Simulation summary

crystal	system	functional	remark	result
tetragonal P42/nmc HfO2 with Nb substituting 3.12% of the cation sites and N substituting 1.56% of the anion sites	0 GPa, Hf31NbO63N quasirandom supercell, single configuration	r²SCAN+rVV10	-	average effective coordination number of Nb 4.4; mean Nb bond length 1.950 Å; average effective coordination number of Hf 6.6; mean Hf bond length 2.139 Å; average effective coordination number of O 3.3; mean O bond length 2.135 Å
tetragonal (P42/nmc) Hf0.5Zr0.5O2 with Nb on 12.5% of the cation sites and N on 6.25% of the anion sites	stress-free, one quasi-random Hf14Zr14Nb4O60N4 cell	r²SCAN+rVV10	-	average effective coordination number of Nb 4.6; mean Nb bond length 1.960 Å; average effective coordination number of Hf 6.4; mean Hf bond length 2.132 Å; average effective coordination number of Zr 6.6; mean Zr bond length 2.151 Å
perovskite KNbO3	(001) film at 0% biaxial strain, space group R3m	r²SCAN+rVV10	not checked against measurements	effective CN of Nb atoms 5.4; largest Nb displacement magnitude u_max from ideal positions 0.18 Å; largest O displacement magnitude u_max from ideal positions 0.01 Å
Hf0.5Zr0.5O2 in the orthorhombic Pbcn structure with 12.5% In and 12.5% Nb substitution on the cation sublattice	0 GPa, Hf12Zr12In4Nb4O64 quasirandom supercell, single configuration	r²SCAN+rVV10	-	average effective coordination number of Nb 5.5; mean Nb bond length 1.976 Å; average effective coordination number of O 2.8; mean O bond length 2.074 Å
non-polar orthorhombic (Pbcn) Hf0.5Zr0.5O2 with Al on 12.5% of the cation sites and Nb on 12.5% of the cation sites	stress-free, one quasi-random Hf12Zr12Al4Nb4O64 cell	r²SCAN+rVV10	-	average effective coordination number of Nb 5.5; mean Nb bond length 1.978 Å; average effective coordination number of O 2.8; mean O bond length 2.044 Å
tetragonal P42/nmc ZrO2 with Nb substituting 12.5% of the cation sites and N substituting 6.25% of the anion sites	0 GPa, Zr28Nb4O60N4 quasirandom supercell, single configuration	r²SCAN+rVV10	-	average effective coordination number of Nb 4.8; mean Nb bond length 1.980 Å; average effective coordination number of Zr 6.6; mean Zr bond length 2.151 Å; average effective coordination number of O 3.2; mean O bond length 2.134 Å